DFT results

transition-state theory on optB88-vdW//r2SCAN+rVV10 (no better than guessing on published processes) predicts that the initial uptake of tricarbonyl(trimethylenemethane)ruthenium after the inhibitor acetylacetone (enol) (100 Pa; a layer with a one-molecule gap in each cell wherever it stays) on clean TiN(100) vs. amorphous Si3N4 (4.3 NH2/nm², 4.3 NH/nm²) (under 10 Pa of precursor) (remark: r2SCAN+rVV10 missed its lab check on sticking probabilities; first steps on ideal surfaces, not a film's selectivity; one patch of a glass that a learned potential made; the slab has a lower form; this approach missed its lab check on selectivity; uptake on TiN(100) may be too low) has a log10 of the uptake rate on TiN(100) over that on Si3N4 at 150 °C of -12.4, a log10 of the uptake rate on TiN(100) over that on Si3N4 at 250 °C of -10.7 and a log10 of the uptake rate on TiN(100) over that on Si3N4 at 350 °C of -9.4.